First-principles data

At the r2SCAN+rVV10 level, CuO₃Sr₂ in #71 shows a magnetic moment of 0.00 μB/atom.
At the DFT-r2SCAN level, Ag₂BaGeTe₄ in #23 shows a formation enthalpy of -0.61 eV per atom.
At the the study of a defect (r2SCAN, against HSE06's band edges) level, the chlorine interstitial (Clᵢ) in Ca₃MgO₄ in #65 shows a defect formation energy for a midgap Fermi level, minimized over the allowed atomic chemical potentials of 4.47 eV and an interstitial formation energy at mid-gap (elemental reference) of 2.99 eV.
At the DFT-r2SCAN level, MoPt₇Rh₁₆ in #8 shows a crystal density of 15.12 g/cm^3, an energy relative to competing phases of 19 meV atom⁻¹, a cohesive energy (E_coh) of 5.59 eV per atom and a density of states at the Fermi energy of 1.39 per eV per atom.
At the r2SCAN+U level, the (100) surface of MgMo2O4 in Fd-3m (remark: may be polar) shows a surface energy γ of 1.89 J/m².
According to RPBE, the (001) surface of Hf2Te in C2/m has a H adsorption energy (RPBE) of -0.55 eV, an OH adsorption energy using the revised PBE functional of Hammer, Hansen and Nørskov of -1.59 eV and a RPBE adsorption energy of H relative to that of OH of 1.04 eV.
According to HSEsol, Ga16MoTe7Se32 in I4/m has a formation enthalpy of -0.50 eV per atom.
According to DFT-r2SCAN, CoMn₃Si₄ in #146 has a formation enthalpy of -0.33 eV per atom.
According to r2SCAN+rVV10, Ag₄Ga₂Sr in #65 has a shear modulus G of 27 GPa and an elastic modulus (E) of 73 GPa.
At the r2SCAN+rVV10 level, FeSi-type RuSi in P213 shows a crystal density of 8.29 g/cm^3, an energy relative to competing phases of -76 meV atom⁻¹ and a cohesive energy (E_coh) of 6.42 eV per atom. When RuSi (P213) is measured, the density is 8.25 g/cm³ (FeSi type).
At the GW (G0W0@r2SCAN) level, CaO₅Si₂ in #2 shows a calculated band gap E_g of 8.32 eV.
According to DFT-r2SCAN, the (010) surface plane of ε-Cu₃Sn in #63 (remark: on (010), next to Cu) has a dissociation barrier of adsorbed CO₂ (r2SCAN) of 1.31 eV, a dissociative adsorption barrier of gas-phase CO₂ (r2SCAN) of 1.234 eV, a r2SCAN energy of CO₂ fragments coadsorbed on neighboring sites of 0.96 eV and an E_TS for CO₂ dissociation in r2SCAN of 1.23 eV.
According to r2SCAN+rVV10, I₆O₄Pr₃Ta in #176 has a V/N of 27.7 A^3/atom.
According to r2SCAN0, F₄₈ScTi₇Zn₈ in #148 has a formation enthalpy of -3.36 eV per atom.
At the DFT-r2SCAN level, LaRu2Si2N in I4/mmm shows a shear modulus G of 68 GPa and an elastic modulus (E) of 182 GPa.
According to DD-r2SCANH with spin-orbit coupling, In(IO₃)₂(OH)·H₂O in #2 has a calculated band gap E_g of 6.28 eV.
According to DFT-r2SCAN, HfSiO4 in I41/amd (no spin) has a calculated smallest direct gap of 6.32 eV.
At the DFT-r2SCAN level, B2 AuZn in #221 shows a crystal density of 13.96 g/cm^3, an energy relative to competing phases of 10 meV atom⁻¹, a cohesive energy (E_coh) of 2.67 eV per atom and a density of states at the Fermi energy of 0.23 per eV per atom.
At the DFT-r2SCAN level, Zr3Pt4Sb4 in I-42m shows a V/N of 23.2 A^3/atom.
According to r2SCAN+rVV10, InS₂Sb in #166 has a formation enthalpy of -0.45 eV per atom.
According to HSE06 with spin-orbit coupling, Li3BiTe3 in R-3 has a HSE06 Rashba fraction of the CBM spin texture of 0.00 %, a valley splitting at the valence band maximum (HSE06) of 0.000 meV and a HSE06+SOC band gap indirectness (E_dir − E_g) of 0.08 eV.
At the DFT-PBEsol level, CaRh₄₈W₁₅ in #42 shows a bulk modulus K of 308 GPa.
At the DFT-r2SCAN level, the (101) surface of Ni2ZnP in Pnma (no spin) shows a surface energy γ of 1.29 J/m².
According to DFT-r2SCAN, the (100) surface plane of Cd₃Hg₂S₄Se in #119 has a surface energy γ of 0.36 J/m².